Computed values

HSE06 run on alpha-molybdenum ditelluride, substitutional Fe on the Mo site (remark: this charge state isn't settled) finished: nearest-neighbour distance d_NN of Fe (neighbour: Te), charge +1 = 2.64 Å, displacement of Fe from the lattice site in charge state +1 = 0.15 Å, nearest-neighbour distance d_NN of Fe (neighbour: Te), charge 0 = 2.65 Å, displacement of Fe from the lattice site in charge state 0 = 0.10 Å, nearest-neighbour distance d_NN of Fe (neighbour: Te), charge -1 = 2.63 Å, displacement of Fe from the lattice site in charge state -1 = 0.01 Å